GFN1-xTB (tight binding) run on CSi7 [P-4m2] finished: density of states within about 0.2 eV of the Fermi level = 0.031 states/eV per atom, shear modulus (Hill average) = 54.40 GPa, Young's modulus (Hill average) = 139.5 GPa, elastic constant C11 = 193.1 GPa, elastic constant C12 = 54.00 GPa, elastic constant C13 = 78.74 GPa
PBE run on Zr₂CN [#123] finished: density of states within about 0.2 eV of the Fermi level = 0.250 states/eV per atom, mean Fermi velocity = 8.047 10⁵ m/s
PBEsol run on half-Heusler LuPtBi finished: density of states within about 0.2 eV of the Fermi level = 0.071 states/eV per atom, shear modulus (Hill average) = 44.43 GPa, Young's modulus (Hill average) = 116.6 GPa, elastic constant C11 = 161.2 GPa, elastic constant C12 = 74.81 GPa, elastic constant C44 = 45.28 GPa
r2SCAN run on zirconium niobium germanide ZrNbGe₄ [#22], constrained to the TiNbGe₄ lattice finished: density of states within about 0.2 eV of the Fermi level = 0.276 states/eV per atom
PBEsol run on ZrTaMn [Imma] finished: density of states within about 0.2 eV of the Fermi level = 0.777 states/eV per atom
PW91 run on lithium silver zinc germanide Li₄Ag₂ZnGe [#160] finished: density of states within about 0.2 eV of the Fermi level = 0.254 states/eV per atom
PBEsol run on ZnPb3 [P63/mmc] finished: density of states within about 0.2 eV of the Fermi level = 0.484 states/eV per atom
LDA run on manganese cobalt silver germanide MnCoAgGe [#216] finished: density of states within about 0.2 eV of the Fermi level = 0.819 states/eV per atom, mean Fermi velocity = 3.291 10⁵ m/s, spin polarisation near the Fermi level = -21.25 %, largest spin moment on one atom = 3.221 μB
LDA run on intermetallic MoFeAl₆ [#12], -1.2% biaxial strain parallel to (100) finished: density of states within about 0.2 eV of the Fermi level = 0.524 states/eV per atom, energy relative to the unstrained cell = 3.952 meV/atom, mean in-plane stress, positive in tension = -3.942 GPa
r2SCAN run on intermetallic Li₂PdAl [#216], constrained to the Li₂AgAl lattice finished: density of states within about 0.2 eV of the Fermi level = 0.377 states/eV per atom, mean Fermi velocity = 8.557 10⁵ m/s
LDA run on intermetallic Cr₃Mn₃Ir₂ [#187] finished: density of states within about 0.2 eV of the Fermi level = 1.189 states/eV per atom
PBE run on silver copper nitride AgCuN [#194] finished: density of states within about 0.2 eV of the Fermi level = 0.630 states/eV per atom
PBE+SOC run on fcc Cu finished: density of states within about 0.2 eV of the Fermi level = 0.299 states/eV per atom, mean Fermi velocity = 11.04 10⁵ m/s
rev-vdW-DF2 run on niobium oxide NbO₂, atomically thin sheet, uniaxially strained by -0.8% along a shortest lattice vector (remark: doubtful: the cells may differ in a second way, such as a distortion that only some of them made, so their differences needn't come from the stated change) finished: density of states within about 0.2 eV of the Fermi level = 0.531 states/eV per atom, energy relative to the unstrained cell = -3.164 meV/atom, uniaxial stress, positive in tension = -0.029 N/m
WC run on intermetallic Ag₆InSn [#123], +3% biaxial strain parallel to (001) finished: density of states within about 0.2 eV of the Fermi level = 0.300 states/eV per atom
PBE+D3(BJ) run on Na₂BaNBr [#123], +2% biaxial strain parallel to (110) finished: density of states within about 0.2 eV of the Fermi level = 0.292 states/eV per atom
rev-vdW-DF2 run on InScAsI [#187] (remark: doubtful) finished: density of states within about 0.2 eV of the Fermi level = 0.406 states/eV per atom
PBE run on TaNbVN3 [P3m1], +2.4% biaxial strain in the (0001) plane (remark: doubtful) finished: density of states within about 0.2 eV of the Fermi level = 0.148 states/eV per atom
vdW-DF-cx run on antifluorite Mg2Sn [Fm-3m] finished: density of states within about 0.2 eV of the Fermi level = 0.059 states/eV per atom
PBE run on CrB [Pnma] finished: density of states within about 0.2 eV of the Fermi level = 0.820 states/eV per atom
WC run on intermetallic Au₅Sn [#155] finished: density of states within about 0.2 eV of the Fermi level = 0.291 states/eV per atom
LDA run on Li6CTe [P-6m2] finished: density of states within about 0.2 eV of the Fermi level = 0.109 states/eV per atom
PBE run on TaNb₂CN₂ [#44], (010) biaxial strain, ε_∥ = +2%, ε_⊥ = 0 finished: density of states within about 0.2 eV of the Fermi level = 0.295 states/eV per atom, energy relative to the unstrained cell = 17.35 meV/atom, mean in-plane stress, positive in tension = 11.99 GPa
PBE run on platinum copper nickel silicide PtCu₂NiSi₄ [#6], constrained to the PtPd₂NiSi₄ lattice finished: density of states within about 0.2 eV of the Fermi level = 0.342 states/eV per atom